DFT results

According to SOGGA, SrAc2S2H4 [I4/mmm] has a static dielectric constant of 13.4. According to DFT (PBEsol), RbBaSrO6I [R3] has a lowest optical phonon at the zone centre (negative if imaginary) of 79.68 cm⁻¹, a mean electronic relative permittivity of 3.227, a long-wavelength refractive index (mean over directions) of 1.796 and a birefringence (extraordinary less ordinary index) of -0.070.